Calculated properties

1. In2PAs [R3m], (11-20) surface, 4.3 Å film: DFT-HSE06 E_vac − E_VBM 5.67 eV
2. Hf2MoSiC4 [P3m1], Ta(Hf) (site 1 of 2), 1 in 8: DFT-r2SCAN density of states within about 0.4 eV of the Fermi energy 0.495 states/eV per atom
3. (001)-oriented SnGeO4 surface [P-421m], 6.1 Å film: PBE+D3(BJ) CBM depth below vacuum 6.43 eV
4. NiAs-type CrTe [P63/mmc]: DFT (LDA) net magnetic moment μ 1.72 μ_B/atom; vs observed: saturation moment per atom 1.25 μB (0 K)
5. InGa3Se4 [P3m1], neutral In(i), under -1% of biaxial strain in the (0001) plane, 32-atom cell, from the pure elements: rev-vdW-DF2 (remark: doubtful: it includes the strain energy of another functional's geometry) E_f 2.04 eV
6. (10-11)-oriented FePt2Ni2 surface [R-3m], 4.6 Å film: DFT-PBEsol surface energy 2.27 J/m^2
7. low cristobalite (silica), (001) face, 5.2 Å film: DFT (LDA) surface energy 2.29 J/m^2; vs observed: SiO2 (amorphous): mean surface energy 0.259 J/m² (296 K, surface in air, HF solution calorimetry)
8. NaSr3IrO6 [R-3c]: PW91 (remark: doubtful: it includes the strain energy of another functional's geometry) ΔEf -2.17 eV atom⁻¹
9. VNbSe2S2 [P3m1], As(Se) (next to 3 Nb), 1 in 8: rev-vdW-DF2 density of states within about 0.4 eV of the Fermi energy 0.623 states/eV per atom, spin polarization near EF 10.17 %, maximum spin magnetic moment on a single atom 0.718 μ_B
10. YSc2InN4 [I-4m2]: PET-OMAD-S (machine-learned potential) ΔEf -1.41 eV atom⁻¹
11. MgZnSSe [Pmm2], Cu substituting for Zn, 1 in 8: DFT-PBE (remark: doubtful) total magnetization of the cell 0.997 μ_B, maximum spin magnetic moment on a single atom 0.321 μ_B
12. calcium, thin film exposing the (110) face, about 10 Å thick, with Sr for the outermost Ca: DFT-PBE density of states within about 0.2 eV of the Fermi energy 1.433 states/eV per atom
13. (100)-oriented HfWO4 surface [I-4m2], 8.1 Å film: DFT-PBE WF 3.45 eV
14. (110)-oriented Mg3ZnO4 surface [P4/mmm], 10.6 Å film: DFT-PBEsol CBM depth below vacuum 2.36 eV
15. (010)-oriented monoclinic sodium hydroxide surface, 8.4 Å film: DFT-PBE (remark: doubtful: it includes the strain energy of another functional's geometry) surface energy 0.43 J/m^2
16. (0001)-oriented A-type yttria surface, 17.7 Å film: DFT-PBE CBM depth below vacuum 2.14 eV; vs observed: Y2O3 (Ia-3): electron affinity 1.84 eV